DFT results

r2SCAN-D4/SMD//B3LYP-D4 with no outer waters run on aqueous conversion of C4H3O4⁻ (singlet, protonated at carboxyl O) to C4H3O4⁻ (singlet, closed by a hydrogen bond from an acidic OH to another of its oxygens, protonated at carboxyl O), ligand, in any protonation state: maleate (remark: not checked against measurements) finished: standard Gibbs energy change at 25 °C = -27.4 kJ/mol
ωB97M-V/SMD//B3LYP-D4 with no outer waters run on aqueous conversion of [La(OH)3(H2O)4] (roughly pentagonal bipyramidal, singlet) to [La(OH)3(H2O)] (tetrahedral, singlet), liquid water as the balancing species (remark: not checked against measurements) finished: standard Gibbs energy change at 25 °C = -22.6 kJ/mol
r2SCAN-D4/SMD//B3LYP-D4 with no outer waters run on aqueous conversion of [Sr(NO3)(H2O)8]⁺ (capped square antiprismatic, singlet, ligand bound by 1 O) to [Sr(NO3)(H2O)6]⁺ (dodecahedral, singlet, ligand bound by 2 O), balanced by liquid water; ligand, in any protonation state: nitrate (remark: not checked against measurements) finished: standard Gibbs energy change at 25 °C = -9.3 kJ/mol
r2SCAN-D4/SMD//B3LYP-D4 with no outer waters run on aqueous conversion of [Y(NO3)(H2O)7]²⁺ (capped square antiprismatic, singlet, ligand bound by 2 O) to [Y(NO3)(H2O)6]²⁺ (square antiprismatic, singlet, ligand bound by 2 O), balanced by liquid water; ligand, in any protonation state: nitrate (remark: not checked against measurements) finished: standard Gibbs energy change at 25 °C = 0.4 kJ/mol